Task: estimate the transition-state theory on rev-vdW-DF2//r2SCAN+rVV10 result for the reaction BCl3 → BCl2* + Cl* on Si(100)-(2×1), with one H on each dimer atom (1.18 nm² cell, gas at 10 Pa) (remark: this method missed its lab check on sticking probabilities; with estimated vibrations).
Answer: log10 of the net turnover frequency in s⁻¹ at 150 °C, neglecting competing reactions -18.2, log10 of the net turnover frequency in s⁻¹ at 250 °C, neglecting competing reactions -14.7, log10 of the net turnover frequency in s⁻¹ at 350 °C, neglecting competing reactions -12.4 and log10 of the net turnover frequency in s⁻¹ at 450 °C, neglecting competing reactions -11.9

Task: estimate the transition-state theory on r2SCAN+rVV10 result for the reaction O-H* + HfCp(NMe2)3 → O-Hf(C5H5)(NMe2)2* + HNMe2 (HfCp(NMe2)3 = (cyclopentadienyl)tris(dimethylamido)hafnium) at a full inhibitor layer of ethanethiol (bound by EtSH + OH* → C2H5S* + H2O; 3.3 per nm²) on amorphous HfO2 with 6.7 OH/nm² (1.19 nm² cell, gas at 10 Pa) (remark: not checked against measurements; a surface atom is drawn up, over an unknown barrier; an unconfirmed saddle; one patch of a glass that a learned potential made; with estimated vibrations).
Answer: log10 of the net turnover frequency in s⁻¹ at 150 °C, neglecting competing reactions -3.4, log10 of the net turnover frequency in s⁻¹ at 250 °C, neglecting competing reactions -3.6 and log10 of the net turnover frequency in s⁻¹ at 350 °C, neglecting competing reactions -3.7

Q: What does transition-state theory on optB88-vdW//r2SCAN+rVV10 give for the reaction [C5H7O2]* + MoOCl4 → Cl* + [C5H7O2]MoOCl3* at a full inhibitor layer of acetylacetone (enol) (bound by Hacac → C5H7O2* + ½ H2; 3.4 per nm²) on bare TiN(100) (1.78 nm² cell, gas at 10 Pa) (remark: not checked against measurements; each molecule is taken to wait as the bound ion; from a constrained structure, not a true saddle; in the adsorbed product the ligand only bridges to the surface; its electronic state is in doubt; the adsorbed precursor is ionized, so this holds only at about one per cell; the product can fall back, so it assumes a further step that takes 1 s; the top may be a constrained point on the way into the layer; with estimated vibrations)?
A: The log10 of the net turnover frequency in s⁻¹ at 250 °C, neglecting competing reactions is -25.8, the log10 of the net turnover frequency in s⁻¹ at 400 °C, neglecting competing reactions is -20.4 and the log10 of the net turnover frequency in s⁻¹ at 550 °C, neglecting competing reactions is -17.0.

Task: estimate the transition-state theory on HSE06-D3(BJ)//r2SCAN+rVV10 result for the reaction Ru(CO)3(tmm·H)* + H2 → RuH(CO)3* + tmm·H2 on hydroxylated monoclinic ZrO2(-111), with 4.5 bridging OH per nm², carrying the product of O-H* + Ru(tmm)(CO)3 → O-Ru(CO)3(tmm·H)* (1.33 nm² cell, gas at 10 Pa) (remark: not checked against measurements; with estimated vibrations).
Answer: log10 of the net turnover frequency in s⁻¹ at 150 °C, neglecting competing reactions -10.1, log10 of the net turnover frequency in s⁻¹ at 250 °C, neglecting competing reactions -7.7, log10 of the net turnover frequency in s⁻¹ at 350 °C, neglecting competing reactions -6.0 and log10 of the net turnover frequency in s⁻¹ at 450 °C, neglecting competing reactions -4.9